Hg3 Pb3 S3 Se1 Te2 in Cm, monoclinic; PET-OMAD-S (machine-learned potential); G$_{Hill}$: 6.08 GPa; Young's modulus (Voigt–Reuss–Hill average): 16.86 GPa; highest Gamma-point phonon wavenumber of the calculated cell: 258.1 cm⁻¹; excess enthalpy over a mechanical mixture of Cm Pb$_3$Hg$_3$SeTe$_5$ and Cm Pb$_3$Hg$_3$SeS$_5$: 34.06 meV per atom; polycrystalline Poisson's ratio ν (Hill average): 0.387; longitudinal sound speed in the polycrystalline material: 2.067 km/s
B1 Fe6 Ga1 In1 in P-6, hexagonal; PET-OMat-S (machine-learned potential); G$_{Hill}$: 53.01 GPa; Young's modulus (Voigt–Reuss–Hill average): 138.3 GPa; highest Gamma-point phonon wavenumber of the calculated cell: 565.4 cm⁻¹; polycrystalline Poisson's ratio ν (Hill average): 0.304; longitudinal sound speed in the polycrystalline material: 4.896 km/s; polycrystalline transverse sound velocity: 2.598 km/s
Bi1 Ir1 S1 in P2$_1$3, cubic; DFT-r2SCAN; G$_{Hill}$: 81.90 GPa; Young's modulus (Voigt–Reuss–Hill average): 204.9 GPa; single-crystal elastic constant C11: 272.8 GPa; single-crystal elastic constant C12: 69.30 GPa; single-crystal elastic constant C44: 70.81 GPa; polycrystalline Poisson's ratio ν (Hill average): 0.251
Co1 Fe2 Mn2 in R-3m, rhombohedral; MACE-MPA-0 (machine-learned potential); G$_{Hill}$: 59.48 GPa; Young's modulus (Voigt–Reuss–Hill average): 158.7 GPa; single-crystal elastic constant C11: 275.6 GPa; single-crystal elastic constant C12: 111.3 GPa; single-crystal elastic constant C13: 72.34 GPa; single-crystal elastic constant C33: 372.6 GPa
C8 Ge4 Si3 Sn1 in Fmm2, orthorhombic; DFT-PBEsol; G$_{Hill}$: 150.8 GPa; Young's modulus (Voigt–Reuss–Hill average): 358.2 GPa; highest Gamma-point phonon wavenumber of the calculated cell: 819.6 cm⁻¹; excess enthalpy over a mechanical mixture of P-4m2 SiGeC$_2$ and P-4m2 SnGeC$_2$: 10.76 meV per atom; polycrystalline Poisson's ratio ν (Hill average): 0.188; Vickers hardness (empirical model): 22.77 GPa
HfZrIr2Sb2 in P-42m; PET-OMat-S (machine-learned potential); G$_{Hill}$: 59.94 GPa; Young's modulus (Voigt–Reuss–Hill average): 157.8 GPa; single-crystal elastic constant C11: 228.6 GPa; single-crystal elastic constant C12: 101.2 GPa; single-crystal elastic constant C13: 101.1 GPa; single-crystal elastic constant C33: 222.1 GPa
Al1 In1 N3 Sc1 in C2/c, monoclinic; PET-OMat-S (machine-learned potential); G$_{Hill}$: 119.2 GPa; Young's modulus (Voigt–Reuss–Hill average): 297.8 GPa; polycrystalline Poisson's ratio ν (Hill average): 0.249; longitudinal sound speed in the polycrystalline material: 7.894 km/s; polycrystalline transverse sound velocity: 4.566 km/s; Debye temperature from elastic wave velocities: 677.0 K
La1 S1 Se1 Y1 in R3m, rhombohedral; PET-OMat-S (machine-learned potential); G$_{Hill}$: 32.99 GPa; Young's modulus (Voigt–Reuss–Hill average): 86.44 GPa; single-crystal elastic constant C11: 113.6 GPa; single-crystal elastic constant C12: 46.07 GPa; single-crystal elastic constant C13: 65.27 GPa; single-crystal elastic constant C33: 103.2 GPa